Relaxed structures from a DFT study of CHOH adsorbed on Mo(321) precovered with 3.0 (CH3)3CN per nm²

They can include metastable forms and reference structures, such as a clean host or a free molecule. Learned potentials proposed many of the starting structures, and made any amorphous part.

A slab (C21H47Mo99N5O), relaxed in rev-vdW-DF2 with the first 45 atoms held:
173
Lattice="13.6343 0 0 -5.9991 12.2436 0 0 0 25" pbc="T T F"
Mo 0 0 6
Mo 2.363 1.36 6
Mo 4.727 2.721 6
Mo 7.09 4.081 6
Mo 9.453 5.442 6
Mo -1.818 6.802 6
Mo 0.545 8.162 6
Mo 2.909 9.523 6
Mo 5.272 10.883 6
Mo 9.271 0.291 6.841
Mo 11.635 1.652 6.841
Mo 0.364 3.012 6.841
Mo 2.727 4.373 6.841
Mo 5.09 5.733 6.841
Mo 7.453 7.093 6.841
Mo -3.818 8.454 6.841
Mo -1.454 9.814 6.841
Mo 0.909 11.175 6.841
Mo 4.908 0.583 7.683
Mo 7.272 1.943 7.683
Mo 9.635 3.304 7.683
Mo -1.636 4.664 7.683
Mo 0.727 6.025 7.683
Mo 3.09 7.385 7.683
Mo 5.454 8.745 7.683
Mo 7.817 10.106 7.683
Mo -3.454 11.466 7.683
Mo 0.545 0.875 8.525
Mo 2.909 2.235 8.525
Mo 5.272 3.595 8.525
Mo 7.635 4.956 8.525
Mo 9.998 6.316 8.525
Mo -1.272 7.677 8.525
Mo 1.091 9.037 8.525
Mo 3.454 10.397 8.525
Mo 5.817 11.758 8.525
Mo 9.817 1.166 9.366
Mo 12.18 2.526 9.366
Mo 0.909 3.887 9.366
Mo 3.272 5.247 9.366
Mo 5.636 6.608 9.366
Mo 7.999 7.968 9.366
Mo -3.272 9.328 9.366
Mo -0.909 10.689 9.366
Mo 1.454 12.049 9.366
Mo 3.08 0.104 10.208
Mo 5.455 1.473 10.213
Mo 7.815 2.831 10.199
Mo 10.192 4.194 10.223
Mo -1.086 5.547 10.19
Mo 1.281 6.919 10.232
Mo 3.656 8.278 10.212
Mo 6 9.624 10.24
Mo -5.274 11 10.218
Mo 3.481 3.135 11.033
Mo 8.224 5.852 11.035
Mo 12.386 0.412 11.069
Mo 1.106 1.764 11.079
Mo 5.835 4.494 11.058
Mo -3.065 7.199 11.076
Mo -0.701 8.587 11.06
Mo 1.654 9.95 11.076
Mo 4.035 11.296 11.094
Mo 8.018 0.71 11.899
Mo 10.375 2.05 11.89
Mo -0.904 3.417 11.908
Mo 1.479 4.774 11.896
Mo 3.852 6.145 11.914
Mo 6.224 7.495 11.904
Mo 8.574 8.854 11.914
Mo -2.723 10.215 11.853
Mo -0.398 11.623 11.892
Mo 3.662 0.994 12.747
Mo 8.375 3.732 12.741
Mo 1.939 7.768 12.736
Mo 5.999 2.388 12.755
Mo 10.752 5.064 12.795
Mo -0.533 6.45 12.775
Mo 6.651 10.506 12.789
Mo -4.681 11.901 12.784
Mo 4.221 9.199 12.895
Mo 1.69 2.62 13.451
Mo 6.432 5.335 13.456
Mo -2.542 8.097 13.497
Mo -0.211 9.399 13.504
Mo 2.055 10.832 13.518
Mo 4.549 12.087 13.535
Mo 12.851 1.227 13.601
Mo 3.959 3.978 13.55
Mo 8.739 6.685 13.57
Mo 8.466 1.552 14.225
Mo -0.336 4.093 14.228
Mo 4.455 6.859 14.248
Mo -4.438 9.662 14.243
Mo 6.138 0.205 14.318
Mo 10.729 2.807 14.258
Mo 1.875 5.629 14.333
Mo 6.702 8.25 14.304
Mo -2.197 11.044 14.354
C 0.373 7.396 14.452
H 1.043 8.446 14.594
N 3.762 10.438 14.601
N -1.149 2.548 15.333
N 3.68 5.186 15.305
N 8.514 7.95 15.324
O 0.507 6.833 15.811
N -1.035 11.793 15.796
H 5.586 3.258 15.967
H -2.81 6.646 16.034
H 3.375 8.133 16.001
H 6.206 4.922 16.071
C 3.855 10.26 16.074
H 5.971 10.839 16.078
H 5.658 9.062 16.169
H 1.98 9.216 16.29
H 9.7 0.171 16.402
H 1.227 1.942 16.414
H 3.208 2.774 16.444
H 8.595 5.457 16.43
H 0.951 7.488 16.398
H -2.655 8.394 16.397
H 0.207 0.499 16.542
C 3.042 9.047 16.53
C 5.31 10.071 16.508
H 2.167 11.537 16.531
C 5.548 4.183 16.564
C 4.118 4.727 16.655
C -3.134 7.452 16.718
C 8.97 7.591 16.696
C -0.874 2.371 16.784
C 3.241 11.485 16.77
H 0.117 4.326 16.897
C 0.378 1.506 16.958
H 11.49 0.653 17.11
C 8.346 6.264 17.139
C 3.191 3.618 17.152
H 2.159 3.985 17.231
H 7.252 6.36 17.184
H -3.152 11.019 17.244
H 2.99 0.546 17.347
H 10.641 2.215 17.292
H -1.614 4.352 17.318
H 4.756 6.707 17.317
H -1.038 9.564 17.286
H 8.884 9.683 17.32
C -1.103 11.745 17.261
C -0.685 3.765 17.407
H 5.254 1.624 17.549
C 11.588 1.68 17.479
H 0.552 10.346 17.486
H 6.737 0.643 17.558
H 5.966 3.977 17.565
C 4.074 5.902 17.639
H 3.152 8.882 17.613
H 5.406 10.071 17.607
H 3.054 6.313 17.705
H -2.769 7.209 17.731
H 7.435 8.734 17.738
C 8.532 8.698 17.666
C -2.574 11.842 17.692
C -0.512 10.411 17.751
C 5.683 0.669 17.873
H 3.363 11.433 17.865
H 0.649 1.409 18.022
H 3.509 3.254 18.143
H 8.711 5.979 18.139
H -0.42 3.689 18.474
H 11.754 1.642 18.568
H 4.379 5.573 18.645
H 8.938 8.52 18.675
H -0.602 10.328 18.846
H -2.675 11.781 18.789
H 5.649 0.625 18.974

A slab (C21H47Mo99N5O), relaxed in rev-vdW-DF2 with the first 45 atoms held:
173
Lattice="13.6343 0 0 -5.9991 12.2436 0 0 0 25" pbc="T T F"
Mo 0 0 6
Mo 2.363 1.36 6
Mo 4.727 2.721 6
Mo 7.09 4.081 6
Mo 9.453 5.442 6
Mo -1.818 6.802 6
Mo 0.545 8.162 6
Mo 2.909 9.523 6
Mo 5.272 10.883 6
Mo 9.271 0.291 6.841
Mo 11.635 1.652 6.841
Mo 0.364 3.012 6.841
Mo 2.727 4.373 6.841
Mo 5.09 5.733 6.841
Mo 7.453 7.093 6.841
Mo -3.818 8.454 6.841
Mo -1.454 9.814 6.841
Mo 0.909 11.175 6.841
Mo 4.908 0.583 7.683
Mo 7.272 1.943 7.683
Mo 9.635 3.304 7.683
Mo -1.636 4.664 7.683
Mo 0.727 6.025 7.683
Mo 3.09 7.385 7.683
Mo 5.454 8.745 7.683
Mo 7.817 10.106 7.683
Mo -3.454 11.466 7.683
Mo 0.545 0.875 8.525
Mo 2.909 2.235 8.525
Mo 5.272 3.595 8.525
Mo 7.635 4.956 8.525
Mo 9.998 6.316 8.525
Mo -1.272 7.677 8.525
Mo 1.091 9.037 8.525
Mo 3.454 10.397 8.525
Mo 5.817 11.758 8.525
Mo 9.817 1.166 9.366
Mo 12.18 2.526 9.366
Mo 0.909 3.887 9.366
Mo 3.272 5.247 9.366
Mo 5.636 6.608 9.366
Mo 7.999 7.968 9.366
Mo -3.272 9.328 9.366
Mo -0.909 10.689 9.366
Mo 1.454 12.049 9.366
Mo 3.087 0.109 10.21
Mo 5.455 1.472 10.219
Mo 7.803 2.836 10.201
Mo 10.183 4.191 10.219
Mo -1.087 5.545 10.194
Mo 1.275 6.919 10.239
Mo 3.652 8.273 10.207
Mo 5.998 9.628 10.237
Mo -5.272 11 10.214
Mo 3.481 3.136 11.044
Mo 8.222 5.847 11.034
Mo 12.378 0.416 11.08
Mo 1.116 1.78 11.066
Mo 5.837 4.49 11.063
Mo -3.067 7.203 11.071
Mo -0.696 8.592 11.06
Mo 1.657 9.954 11.084
Mo 4.027 11.289 11.092
Mo 10.345 2.063 11.832
Mo 8.021 0.713 11.907
Mo -0.924 3.424 11.908
Mo 1.459 4.765 11.909
Mo 3.84 6.136 11.913
Mo 6.211 7.487 11.893
Mo 8.568 8.841 11.913
Mo -2.723 10.221 11.851
Mo -0.386 11.63 11.905
Mo 1.941 7.774 12.738
Mo 3.657 0.998 12.756
Mo 6.001 2.384 12.774
Mo 8.401 3.711 12.755
Mo 10.756 5.063 12.762
Mo -0.55 6.443 12.784
Mo 6.649 10.48 12.781
Mo -4.67 11.879 12.764
Mo 4.217 9.186 12.871
Mo 6.424 5.338 13.447
Mo 12.859 1.237 13.456
Mo 1.623 2.611 13.461
Mo -2.547 8.105 13.486
Mo -0.201 9.401 13.506
Mo 2.087 10.836 13.545
Mo 4.543 12.122 13.523
Mo 3.943 3.961 13.552
Mo 8.725 6.695 13.565
Mo 8.528 1.565 14.225
Mo -4.43 9.665 14.245
Mo 6.157 0.196 14.33
Mo 10.847 2.824 14.32
Mo -0.393 4.139 14.341
Mo 1.839 5.634 14.337
Mo 4.433 6.806 14.251
Mo 6.678 8.266 14.299
Mo -2.197 11.045 14.348
C 0.374 7.416 14.447
H 1.077 8.464 14.572
N 3.851 10.437 14.584
N 3.61 5.169 15.312
N 8.483 7.957 15.308
N -1.572 3.46 15.782
O 0.484 6.883 15.815
N -1.028 11.775 15.793
H 6.208 10.204 15.879
H 2.969 8.341 16.028
H 5.401 8.535 16.028
C 4.032 10.229 16.046
H 5.295 3.137 16.13
H 10.472 6.192 16.133
H -2.609 7.891 16.191
H 2.814 2.84 16.435
H 6.046 4.727 16.38
H 0.921 7.548 16.395
C 5.402 9.616 16.36
H 1.946 9.768 16.404
H 4.767 12.235 16.456
H 8.104 5.61 16.637
C 2.932 9.303 16.576
H 2.995 12.073 16.557
C 3.891 4.708 16.699
C -3.265 7.143 16.679
C 8.914 7.625 16.69
C 5.27 4.043 16.759
C 3.952 11.572 16.784
H 12.529 1.124 17.002
C 2.82 3.701 17.124
H 1.825 4.165 17.083
H -4.213 9.698 17.136
H 0.319 2.166 17.2
H 10.16 2.154 17.195
C -1.579 3.243 17.233
C 8.028 6.514 17.263
H 4.602 6.667 17.344
H 6.973 6.828 17.283
H -1.8 9.648 17.285
H -0.027 9.791 17.317
C -1.07 11.702 17.258
H -3.252 11.751 17.285
H 5.59 9.584 17.445
H 3.517 1.097 17.461
H 6.068 1.3 17.517
C -0.716 2.003 17.536
H 9.993 3.902 17.5
H 0.029 4.667 17.611
C 3.854 5.915 17.645
H 2.859 6.389 17.629
C 8.806 8.886 17.562
H 7.767 9.24 17.616
H 1.056 12.06 17.561
C 3.593 0.041 17.746
C 10.611 3.017 17.712
H -2.898 7.005 17.709
H 3.06 9.109 17.653
C -0.963 10.231 17.694
H 5.525 3.764 17.795
H -1.596 5.358 17.754
C 6.093 0.256 17.862
H 4.027 11.43 17.875
C -0.993 4.465 17.956
H 2.999 3.341 18.15
H 8.335 6.257 18.29
H -0.709 1.789 18.617
H 9.161 8.69 18.586
H 4.072 5.607 18.68
H 10.582 2.821 18.796
H -0.975 10.147 18.793
H -2.493 12.204 18.841
H 6.041 0.25 18.963
H -0.967 4.292 19.043

A slab (C21H47Mo99N5O), relaxed in rev-vdW-DF2 with the first 45 atoms held:
173
Lattice="13.6343 0 0 -5.9991 12.2436 0 0 0 25" pbc="T T F"
Mo 0 0 6
Mo 2.363 1.36 6
Mo 4.727 2.721 6
Mo 7.09 4.081 6
Mo 9.453 5.442 6
Mo -1.818 6.802 6
Mo 0.545 8.162 6
Mo 2.909 9.523 6
Mo 5.272 10.883 6
Mo 9.271 0.291 6.841
Mo 11.635 1.652 6.841
Mo 0.364 3.012 6.841
Mo 2.727 4.373 6.841
Mo 5.09 5.733 6.841
Mo 7.453 7.093 6.841
Mo -3.818 8.454 6.841
Mo -1.454 9.814 6.841
Mo 0.909 11.175 6.841
Mo 4.908 0.583 7.683
Mo 7.272 1.943 7.683
Mo 9.635 3.304 7.683
Mo -1.636 4.664 7.683
Mo 0.727 6.025 7.683
Mo 3.09 7.385 7.683
Mo 5.454 8.745 7.683
Mo 7.817 10.106 7.683
Mo -3.454 11.466 7.683
Mo 0.545 0.875 8.525
Mo 2.909 2.235 8.525
Mo 5.272 3.595 8.525
Mo 7.635 4.956 8.525
Mo 9.998 6.316 8.525
Mo -1.272 7.677 8.525
Mo 1.091 9.037 8.525
Mo 3.454 10.397 8.525
Mo 5.817 11.758 8.525
Mo 9.817 1.166 9.366
Mo 12.18 2.526 9.366
Mo 0.909 3.887 9.366
Mo 3.272 5.247 9.366
Mo 5.636 6.608 9.366
Mo 7.999 7.968 9.366
Mo -3.272 9.328 9.366
Mo -0.909 10.689 9.366
Mo 1.454 12.049 9.366
Mo 3.084 0.116 10.241
Mo 5.459 1.477 10.218
Mo 7.796 2.826 10.212
Mo 10.174 4.193 10.194
Mo -1.092 5.542 10.202
Mo 1.289 6.91 10.213
Mo 3.649 8.283 10.207
Mo 6 9.635 10.243
Mo -5.251 10.999 10.217
Mo 8.22 5.864 11.033
Mo -0.687 8.568 11.003
Mo 12.393 0.403 11.083
Mo 1.119 1.774 11.103
Mo 3.486 3.139 11.088
Mo 5.846 4.495 11.068
Mo -3.061 7.208 11.056
Mo 1.663 9.941 11.078
Mo 4.026 11.316 11.095
Mo 8.012 0.731 11.916
Mo 10.387 2.105 11.856
Mo -0.901 3.409 11.852
Mo 1.454 4.795 11.892
Mo 3.825 6.162 11.894
Mo 6.202 7.483 11.885
Mo 8.562 8.862 11.915
Mo -2.693 10.202 11.894
Mo -0.37 11.585 11.902
Mo 8.415 3.774 12.724
Mo -0.507 6.42 12.726
Mo 3.73 0.946 12.771
Mo 10.77 5.088 12.753
Mo 1.837 7.799 12.751
Mo 6.64 10.476 12.772
Mo 6.014 2.382 12.904
Mo 4.197 9.165 12.871
Mo -4.69 11.893 12.91
Mo 6.358 5.369 13.431
Mo -2.495 8.023 13.423
Mo 12.794 1.307 13.535
Mo 1.611 2.573 13.528
Mo 3.936 3.972 13.484
Mo 2.12 10.834 13.538
Mo 4.564 12.11 13.517
Mo 8.708 6.69 13.571
Mo -0.141 9.357 13.551
Mo 8.539 1.637 14.182
Mo 10.913 2.941 14.208
Mo 4.321 6.9 14.238
Mo 6.116 0.05 14.348
Mo -0.399 4.321 14.336
Mo 1.995 5.592 14.303
Mo 6.647 8.259 14.271
Mo -4.471 9.507 14.277
Mo -2.194 10.951 14.27
N 0.891 0.891 14.598
N 3.841 10.451 14.6
N 6.651 1.885 15.017
N 8.377 7.903 15.383
C -0.357 10.366 15.439
H 4.373 3.094 15.815
H 5.628 4.377 15.788
N 0.688 5.186 15.761
H 6.156 10.503 15.875
H 8.214 10.891 16.034
C 0.974 0.779 16.089
H 9.573 5.542 16.086
H 3.276 8.173 16.052
H 5.585 8.772 16.097
C 4.001 10.239 16.064
H 0.431 10.75 16.129
H 3.039 1.41 16.155
C 5.274 3.483 16.332
H 8.039 3.799 16.316
H -1.763 9.2 16.278
H 2.016 9.376 16.33
O -1.569 10.162 16.32
H -3.681 11.315 16.304
H 12.466 0.496 16.378
H -0.655 2.199 16.432
C 6.362 2.412 16.384
H 1.872 2.75 16.358
H -2.957 6.895 16.362
C 5.442 9.847 16.394
H 10.31 0.122 16.489
H 7.042 5.873 16.54
C -4.723 11.598 16.529
C 2.08 1.697 16.613
H -0.94 7.125 16.633
H 0.726 7.715 16.584
C 3.064 9.14 16.56
H 2.619 11.832 16.602
C -0.371 1.174 16.719
C 9.773 6.401 16.75
C 8.594 7.378 16.763
C 3.659 11.538 16.817
H 4.99 0.771 16.889
C 7.646 3.012 16.976
H 8.421 2.234 17.091
C 0.032 7.077 17.146
C 0.528 5.622 17.154
C 5.891 1.262 17.292
H 4.968 3.809 17.341
H -1.443 4.706 17.33
C 7.345 6.639 17.266
H 6.681 0.502 17.403
H 2.631 6.169 17.358
H 6.5 7.329 17.41
H -3.83 9.079 17.413
H 5.64 9.87 17.479
H 3.175 8.984 17.646
H -4.855 11.485 17.618
H 2.172 1.615 17.71
C 8.906 8.526 17.729
H -0.312 1.121 17.819
H 9.982 6.022 17.764
H 8.065 9.231 17.781
H 2.258 4.508 17.884
C -0.493 4.737 17.887
C 1.886 5.543 17.874
H 3.771 11.403 17.905
H 7.454 3.447 17.971
H -0.115 3.711 17.989
H 7.552 6.149 18.231
H -0.077 7.465 18.172
H 5.648 1.643 18.297
H 9.087 8.133 18.742
H -0.695 5.132 18.895
H 1.794 5.893 18.915

A slab (C21H47Mo99N5O), relaxed in rev-vdW-DF2 with the first 45 atoms held:
173
Lattice="13.6343 0 0 -5.9991 12.2436 0 0 0 25" pbc="T T F"
Mo 0 0 6
Mo 2.363 1.36 6
Mo 4.727 2.721 6
Mo 7.09 4.081 6
Mo 9.453 5.442 6
Mo -1.818 6.802 6
Mo 0.545 8.162 6
Mo 2.909 9.523 6
Mo 5.272 10.883 6
Mo 9.271 0.291 6.841
Mo 11.635 1.652 6.841
Mo 0.364 3.012 6.841
Mo 2.727 4.373 6.841
Mo 5.09 5.733 6.841
Mo 7.453 7.093 6.841
Mo -3.818 8.454 6.841
Mo -1.454 9.814 6.841
Mo 0.909 11.175 6.841
Mo 4.908 0.583 7.683
Mo 7.272 1.943 7.683
Mo 9.635 3.304 7.683
Mo -1.636 4.664 7.683
Mo 0.727 6.025 7.683
Mo 3.09 7.385 7.683
Mo 5.454 8.745 7.683
Mo 7.817 10.106 7.683
Mo -3.454 11.466 7.683
Mo 0.545 0.875 8.525
Mo 2.909 2.235 8.525
Mo 5.272 3.595 8.525
Mo 7.635 4.956 8.525
Mo 9.998 6.316 8.525
Mo -1.272 7.677 8.525
Mo 1.091 9.037 8.525
Mo 3.454 10.397 8.525
Mo 5.817 11.758 8.525
Mo 9.817 1.166 9.366
Mo 12.18 2.526 9.366
Mo 0.909 3.887 9.366
Mo 3.272 5.247 9.366
Mo 5.636 6.608 9.366
Mo 7.999 7.968 9.366
Mo -3.272 9.328 9.366
Mo -0.909 10.689 9.366
Mo 1.454 12.049 9.366
Mo 3.103 0.117 10.213
Mo 5.452 1.465 10.239
Mo 7.815 2.838 10.216
Mo 10.178 4.19 10.216
Mo -1.095 5.551 10.188
Mo 1.26 6.91 10.217
Mo 3.642 8.265 10.225
Mo 6.009 9.637 10.217
Mo -5.252 11.004 10.222
Mo -0.719 8.584 11.047
Mo 1.672 9.937 11.032
Mo 12.396 0.425 11.062
Mo 1.122 1.78 11.071
Mo 3.488 3.131 11.101
Mo 5.842 4.488 11.074
Mo 8.204 5.842 11.076
Mo -3.051 7.222 11.052
Mo 4.021 11.279 11.06
Mo 10.357 2.045 11.848
Mo 8.025 0.69 11.91
Mo -0.936 3.442 11.899
Mo 1.472 4.796 11.9
Mo 3.839 6.127 11.882
Mo 6.192 7.486 11.908
Mo 8.57 8.848 11.89
Mo -2.701 10.245 11.93
Mo -0.34 11.609 11.891
Mo 6.564 10.53 12.745
Mo 6.113 2.342 12.786
Mo 8.408 3.729 12.788
Mo 10.757 5.073 12.756
Mo -0.558 6.449 12.791
Mo 1.85 7.817 12.758
Mo 4.207 9.141 12.796
Mo -4.692 11.857 12.774
Mo 3.661 1.023 12.897
Mo 8.785 6.692 13.448
Mo -0.109 9.422 13.447
Mo 12.894 1.271 13.454
Mo 1.519 2.664 13.527
Mo 3.994 3.932 13.545
Mo 2.218 10.792 13.539
Mo 4.611 12.158 13.459
Mo 6.327 5.306 13.584
Mo -2.607 8.067 13.647
Mo 8.657 1.489 14.247
Mo 6.752 8.246 14.222
Mo -4.676 9.649 14.247
Mo 6.157 0.088 14.281
Mo -0.426 4.195 14.337
Mo 1.983 5.69 14.258
Mo 4.239 6.87 14.267
Mo -2.104 10.937 14.278
Mo 10.871 2.872 14.359
C 0.132 7.529 14.511
N 3.242 2.27 14.593
H -0.333 8.475 15.084
N 5.981 6.638 15.332
N 1.966 12.022 15.307
N -2.944 9.358 15.38
O 0.7 6.843 15.723
N -1.587 3.538 15.825
H 1.748 0.592 16.076
H 5.358 1.257 16.112
C 3.349 2.085 16.065
H 5.318 3.037 16.131
H 2.638 9.465 16.123
H 4.444 11.181 16.09
H 1.272 7.492 16.196
H -2.586 12.158 16.161
H 2.862 4.185 16.435
H 6.991 4.343 16.439
H 8.229 5.601 16.44
H -2.408 6.911 16.404
C 2.754 0.748 16.496
C 4.809 2.141 16.512
H 1.476 3.08 16.496
H 9.484 7.211 16.526
H 10.142 0.576 16.741
H 0.981 9.889 16.661
C 2.372 11.559 16.662
C 2.538 3.185 16.769
C 6.208 6.354 16.774
C -2.93 8.984 16.822
C 2.05 10.066 16.843
C 3.88 11.757 16.85
C 7.295 5.283 16.926
H 4.592 4.92 16.971
C -3.176 7.479 16.956
H 7.548 8.048 16.996
H 8.648 9.738 16.979
H -0.788 8.668 17.101
H 11.997 1.301 17.303
H 9.921 2.842 17.319
C -1.626 3.485 17.29
H 4.105 6.603 17.301
H -1.303 10.368 17.285
H 10.146 4.603 17.429
C 4.914 5.861 17.426
H 5.846 8.416 17.377
H -0.02 2.01 17.454
C 6.637 7.653 17.465
C -1.586 9.321 17.481
C -4.038 9.77 17.546
H 2.712 0.686 17.596
H 7.782 1.212 17.564
H 4.897 2.096 17.609
H 0.271 4.531 17.587
H -1.15 5.597 17.565
H 0.529 12.186 17.647
C 7.61 0.134 17.716
H -3.76 10.823 17.665
C 12.564 2.125 17.755
C 10.55 3.635 17.756
H 4.205 11.414 17.847
H 2.637 3.121 17.864
C -0.78 4.617 17.894
H 2.303 9.739 17.866
H 7.503 5.078 17.989
H -3.155 7.165 18.013
H 5.062 5.695 18.506
H 6.846 7.486 18.535
H -4.231 9.347 18.545
H -1.649 9.173 18.571
H 1.944 12.11 18.731
H 12.504 2.039 18.852
H 10.477 3.572 18.854
H -0.82 4.58 18.995

A slab (C20H45Mo99N5), relaxed in rev-vdW-DF2 with the first 45 atoms held:
169
Lattice="13.6343 0 0 -5.9991 12.2436 0 0 0 25" pbc="T T F"
Mo 0 0 6
Mo 2.363 1.36 6
Mo 4.727 2.721 6
Mo 7.09 4.081 6
Mo 9.453 5.442 6
Mo -1.818 6.802 6
Mo 0.545 8.162 6
Mo 2.909 9.523 6
Mo 5.272 10.883 6
Mo 9.271 0.291 6.841
Mo 11.635 1.652 6.841
Mo 0.364 3.012 6.841
Mo 2.727 4.373 6.841
Mo 5.09 5.733 6.841
Mo 7.453 7.093 6.841
Mo -3.818 8.454 6.841
Mo -1.454 9.814 6.841
Mo 0.909 11.175 6.841
Mo 4.908 0.583 7.683
Mo 7.272 1.943 7.683
Mo 9.635 3.304 7.683
Mo -1.636 4.664 7.683
Mo 0.727 6.025 7.683
Mo 3.09 7.385 7.683
Mo 5.454 8.745 7.683
Mo 7.817 10.106 7.683
Mo -3.454 11.466 7.683
Mo 0.545 0.875 8.525
Mo 2.909 2.235 8.525
Mo 5.272 3.595 8.525
Mo 7.635 4.956 8.525
Mo 9.998 6.316 8.525
Mo -1.272 7.677 8.525
Mo 1.091 9.037 8.525
Mo 3.454 10.397 8.525
Mo 5.817 11.758 8.525
Mo 9.817 1.166 9.366
Mo 12.18 2.526 9.366
Mo 0.909 3.887 9.366
Mo 3.272 5.247 9.366
Mo 5.636 6.608 9.366
Mo 7.999 7.968 9.366
Mo -3.272 9.328 9.366
Mo -0.909 10.689 9.366
Mo 1.454 12.049 9.366
Mo 3.092 0.109 10.213
Mo 5.457 1.474 10.219
Mo 7.801 2.836 10.203
Mo 10.18 4.19 10.217
Mo -1.083 5.556 10.218
Mo 1.287 6.924 10.231
Mo 3.648 8.274 10.216
Mo 5.997 9.629 10.236
Mo -5.276 11.001 10.214
Mo 3.486 3.138 11.041
Mo 8.219 5.848 11.037
Mo 12.376 0.416 11.086
Mo 1.119 1.772 11.066
Mo 5.837 4.493 11.069
Mo -3.074 7.205 11.067
Mo -0.688 8.591 11.067
Mo 1.67 9.943 11.075
Mo 4.025 11.291 11.096
Mo 10.345 2.072 11.831
Mo -2.731 10.215 11.848
Mo 8.024 0.715 11.907
Mo -0.921 3.414 11.908
Mo 1.457 4.757 11.901
Mo 3.823 6.153 11.911
Mo 6.209 7.488 11.891
Mo 8.561 8.845 11.915
Mo -0.373 11.599 11.914
Mo 3.662 0.983 12.748
Mo 6 2.373 12.775
Mo 8.403 3.719 12.759
Mo 10.755 5.069 12.755
Mo -0.536 6.445 12.764
Mo 1.847 7.765 12.787
Mo 6.643 10.482 12.785
Mo -4.678 11.877 12.769
Mo 4.206 9.181 12.859
Mo 1.628 2.597 13.444
Mo 12.856 1.238 13.467
Mo 3.97 3.954 13.534
Mo 6.42 5.343 13.452
Mo -2.492 8.093 13.458
Mo -0.177 9.434 13.462
Mo 2.092 10.815 13.55
Mo 4.533 12.13 13.53
Mo 8.736 6.707 13.566
Mo 8.541 1.569 14.222
Mo 4.424 6.827 14.242
Mo -4.423 9.672 14.241
Mo 6.166 0.187 14.337
Mo 10.867 2.846 14.318
Mo -0.384 4.227 14.325
Mo 1.863 5.534 14.273
Mo 6.678 8.271 14.295
Mo -2.205 11.058 14.344
N 3.863 10.431 14.572
N 3.65 5.203 15.303
N 8.489 7.967 15.299
N -1.551 3.513 15.767
N -1.023 11.757 15.793
H 6.198 10.169 15.9
H 2.904 8.332 16
H 5.376 8.503 16.011
C 4.02 10.208 16.036
H 5.433 3.242 16.126
H 10.454 6.191 16.137
H -2.597 7.88 16.171
H 1.915 9.763 16.319
H 2.989 2.803 16.369
H 6.085 4.877 16.364
C 5.38 9.579 16.36
C 2.893 9.3 16.533
H 4.776 12.209 16.461
H 3 12.061 16.554
C 5.353 4.148 16.748
C 3.938 4.731 16.683
H 8.098 5.648 16.69
C -3.263 7.15 16.673
C 8.924 7.656 16.686
C 3.952 11.55 16.781
H 12.541 1.163 16.976
H 1.902 4.048 17.023
H 0.353 2.184 17.124
C 2.926 3.65 17.072
H -4.169 9.727 17.085
H 10.208 2.207 17.23
C -1.528 3.289 17.217
C 8.028 6.57 17.289
H 6.976 6.894 17.3
H -1.727 9.617 17.299
H 0.038 9.813 17.335
H -3.253 11.666 17.27
C -1.07 11.694 17.259
H 4.54 6.703 17.398
H 5.554 9.525 17.446
H 3.455 1.038 17.457
H 5.987 1.34 17.512
C -0.672 2.038 17.495
H 10.053 3.959 17.528
H 0.101 4.704 17.536
C 8.839 8.935 17.532
C 3.81 5.917 17.65
H 2.8 6.353 17.596
H 2.977 9.118 17.616
H 7.806 9.308 17.584
H 1.04 12.143 17.562
C 10.673 3.072 17.732
H -2.892 7.018 17.702
C -0.91 10.23 17.703
C -2.43 12.229 17.738
H 5.629 3.893 17.785
H -1.516 5.401 17.754
C 6.058 0.299 17.86
C -0.908 4.504 17.924
H 4.019 11.4 17.871
H 3.112 3.285 18.095
H 8.333 6.341 18.323
H -0.632 1.825 18.576
H 9.198 8.757 18.558
H 3.997 5.594 18.686
H 10.669 2.882 18.817
H -0.924 10.155 18.803
H -2.521 12.14 18.832
H 6.005 0.294 18.961
H -0.836 4.326 19.009
